amorphous InGaZnO4 with a low mass density of 5.53 g cm⁻³, O vacancy (charge +1; the missing O was bonded to 2 In and 1 Ga; nearest metals Ga at 1.9 Å, In at 1.9 Å, In at 2.5 Å, Zn at 3.2 Å and In at 3.5 Å)
functional: r2SCAN
remark: not checked against measurements; a learned potential made the glass; this form is never the stable one in HSE06
RMS field spread σB of the whole In, Ga and H EPR hyperfine pattern about its center of gravity: 105.2 mT
RMS field spread σB of the whole In, Ga and H EPR hyperfine pattern about its center of gravity (largest single-nucleus contribution excluded): 42.8 mT
effective fraction of the ~170-atom cell over which the spin is delocalised (participation ratio): 0.053

amorphous multicomponent oxide with In, Ga and Zn cations in a mole ratio of 3:1:2, interstitial H (charge 0; as H on metal; nearest metals Zn at 1.7 Å, Zn at 1.9 Å, In at 2.7 Å, Ga at 3.1 Å and In at 3.3 Å)
functional: LAK on r²SCAN geometries
remark: not checked against measurements; a learned potential made the glass; the structure isn't a minimum in HSE06; this form is never the stable one in HSE06
RMS field spread σB of the whole In, Ga and H EPR hyperfine pattern about its center of gravity: 16.2 mT
RMS field spread σB of the whole In, Ga and H EPR hyperfine pattern about its center of gravity (largest single-nucleus contribution excluded): 6.9 mT
effective fraction of the ~170-atom cell over which the spin is delocalised (participation ratio): 0.037

amorphous multicomponent oxide with In, Ga and Zn cations in a mole ratio of 1:1:2, O vacancy (charge +1; the missing O was bonded to 1 Ga and 2 Zn; nearest metals Ga at 1.8 Å, Zn at 2.0 Å, Zn at 2.4 Å, Zn at 3.5 Å and Zn at 3.7 Å)
functional: LAK on r²SCAN geometries
remark: not checked against measurements; a learned potential made the glass; this form is never the stable one in HSE06
RMS field spread σB of the whole In, Ga and H EPR hyperfine pattern about its center of gravity: 58.6 mT
RMS field spread σB of the whole In, Ga and H EPR hyperfine pattern about its center of gravity (largest single-nucleus contribution excluded): 8.2 mT
effective fraction of the ~160-atom cell over which the spin is delocalised (participation ratio): 0.050

amorphous Ga2O3, O vacancy holding one H (charge 0; as H on metal; the missing O was bonded to 3 Ga; nearest metals Ga at 1.1 Å, Ga at 1.8 Å, Ga at 3.0 Å, Ga at 3.5 Å and Ga at 3.7 Å)
functional: LAK on r²SCAN geometries
remark: not checked against measurements; a learned potential made the glass; this form is never the stable one in HSE06
RMS field spread σB of the whole In, Ga and H EPR hyperfine pattern about its center of gravity: 40.8 mT
RMS field spread σB of the whole In, Ga and H EPR hyperfine pattern about its center of gravity (largest single-nucleus contribution excluded): 7.3 mT
effective fraction of the ~180-atom cell over which the spin is delocalised (participation ratio): 0.038

amorphous multicomponent oxide with In, Ga and Zn cations in a mole ratio of 1:3:6, O vacancy (charge +1; the missing O was bonded to 1 In, 1 Ga and 1 Zn; nearest metals Ga at 2.1 Å, In at 2.1 Å, Zn at 2.5 Å, Zn at 3.2 Å and Ga at 3.4 Å)
functional: HSE06 on r²SCAN geometries
remark: not checked against measurements; a learned potential made the glass; this form is never the stable one in HSE06
RMS field spread σB of the whole In, Ga and H EPR hyperfine pattern about its center of gravity: 117.4 mT
RMS field spread σB of the whole In, Ga and H EPR hyperfine pattern about its center of gravity (largest single-nucleus contribution excluded): 57.9 mT
effective fraction of the ~150-atom cell over which the spin is delocalised (participation ratio): 0.031

a-GaZnO (Ga:Zn = 1:1), O vacancy (charge +1; the missing O was bonded to 1 Ga and 3 Zn; nearest metals Ga at 1.9 Å, Zn at 2.5 Å, Zn at 2.6 Å, Zn at 2.7 Å and Ga at 3.6 Å)
functional: r2SCAN
remark: not checked against measurements; a learned potential made the glass; this form is never the stable one in HSE06
RMS field spread σB of the whole In, Ga and H EPR hyperfine pattern about its center of gravity: 128.0 mT
RMS field spread σB of the whole In, Ga and H EPR hyperfine pattern about its center of gravity (largest single-nucleus contribution excluded): 3.2 mT
effective fraction of the ~160-atom cell over which the spin is delocalised (participation ratio): 0.024

amorphous multicomponent oxide with In, Ga and Zn cations in a mole ratio of 2:3:1, O vacancy (charge +1)
functional: r2SCAN
remark: not checked against measurements; a learned potential made the glass; such forms are almost never the stable ones; some sites may ionize in a larger cell; some sites aren't minima in HSE06
total In, Ga and H hyperfine broadening of the ESR signal (1σ), average of 26 sites: 225.5 mT
minimum standard deviation of the full EPR spectrum due to In, Ga and H hyperfine coupling among 26 sites: 11.5 mT
rms width of the whole ESR spectrum from In, Ga and H hyperfine splittings (largest of 26 sites): 684.0 mT
site-to-site scatter (1σ, 26 sites) in the standard deviation of the entire EPR pattern arising from In, Ga and H hyperfine interactions: 201.1 mT

amorphous multicomponent oxide with In, Ga and Zn cations in a mole ratio of 1:3:2, O vacancy holding one H (charge 0; as H on metal; the missing O was bonded to 1 In, 1 Ga and 1 Zn; nearest metals Zn at 1.9 Å, In at 2.2 Å, Ga at 2.9 Å, Zn at 3.3 Å and Zn at 3.7 Å)
functional: HSE06 on r²SCAN geometries
remark: not checked against measurements; a learned potential made the glass; this form is never the stable one in HSE06
RMS field spread σB of the whole In, Ga and H EPR hyperfine pattern about its center of gravity: 300.2 mT
RMS field spread σB of the whole In, Ga and H EPR hyperfine pattern about its center of gravity (largest single-nucleus contribution excluded): 21.4 mT
effective fraction of the ~170-atom cell over which the spin is delocalised (participation ratio): 0.046